Calculated properties

Formula	Functional	Remark	Valence offset (film less substrate) [eV]	Conduction offset (film less substrate) [eV]	measured
BaZnF4(110)/SrTiO3(110)	r2SCAN+rVV10 with HSE06 band edges	-	-2.06	1.77	-
CaF2(111)/CeO2(111)	r2SCAN+rVV10 with HSE06 band edges	-	-2.48	3.53	-
Fm-3m NaCl(110) on P63mc InN(11-20), fit 2	r2SCAN+rVV10 with HSE06 band edges	-	-3.02	2.98	-
Fd-3m Ge(110) on I-42d AgGaS2(101)	r2SCAN+rVV10 with HSE06 band edges	-	1.58	-0.0232	-
Nd2O3(01-11)/PbTi3O7(001), fit 4	r2SCAN+rVV10 with HSE06 band edges	4f levels left out	-0.873	1.11	-
SrY2O4(001)/AlInP2(100) [zincblende (110)]	r2SCAN+rVV10 with HSE06 band edges	-	-2.04	1.07	-
CaO2H2(0001)/MgB7(001)	r2SCAN+rVV10 with HSE06 band edges	-	-3.52	0.469	-
CaO(100)/cubic GaN(110)	r2SCAN+rVV10 with HSE06 band edges	-	-0.647	1.66	the interface of GaN with CaO: valence band offset = 1 eV (GaN's edge is the higher, film, XPS), conduction band offset = 2.5 eV (CaO's edge is the higher, film, XPS)
Mg3Sb2(10-11)/LiI(100)	r2SCAN+rVV10 with HSE06 band edges	-	2.59	-1.86	-
rhombohedral Al2O3(01-12)/SrZn2P2(0001), fit 2	r2SCAN+rVV10 with HSE06 band edges	-	-3.57	3.18	-
NaCl(100)/SrF2(110)	r2SCAN+rVV10 with HSE06 band edges	-	2.62	0.239	-
MgBr2(0001)/Sb2Te2Se(0001)	r2SCAN+rVV10 with HSE06 band edges	-	-3.13	2.12	-
MgBr2(0001)/CsS(010)	r2SCAN+rVV10 with HSE06 band edges	-	-3.89	-1.14	-
Fm-3m NaCl(100) on I4/mmm Na2HgO2(001)	r2SCAN+rVV10 with HSE06 band edges	-	-2.62	1.28	-
MgF2(110)/ZnTe(110)	r2SCAN+rVV10 with HSE06 band edges	-	-6.23	1.37	-
SrS(100)/PbSe(100)	r2SCAN+rVV10 with HSE06 band edges	-	-1.78	1.33	-
Fm-3m CaF2(111) on P3121 AlPO4(0001)	r2SCAN+rVV10 with HSE06 band edges	-	-1.15	0.506	-
MgO2H2(0001)/CaZnF4(101)	r2SCAN+rVV10 with HSE06 band edges	-	1.59	0.311	-
C2221 BaNb2O6(010) on F-43m LuNiSb(110)	r2SCAN+rVV10 with HSE06 band edges	-	-4.06	-0.0636	-
Fm-3m RbBr(100) on Fm-3m YN(100)	r2SCAN+rVV10 with HSE06 band edges	-	-3.44	0.851	-
4H SiC(11-20)/B6O(01-12)	r2SCAN+rVV10 with HSE06 band edges	-	-0.0481	0.290	-
P4/nmm PrOI(001) on Fm-3m LiF(100)	r2SCAN+rVV10 with HSE06 band edges	4f levels left out	2.92	-4.61	-
LiBr(110)/La2Zr2O7(110)	r2SCAN+rVV10 with HSE06 band edges	-	-0.0125	0.574	-
GaP(110)/TeO3(01-12)	r2SCAN+rVV10 with HSE06 band edges	-	2.44	1.51	-